PET-OMat-S (machine-learned potential) run on InGa6AlN8 (Pm, monoclinic), -1% biaxial strain in the (010) plane finished: E(ε) − E(0) = 2.660 meV/atom, average of the two in-plane principal stresses (tension taken as positive) = -3.513 GPa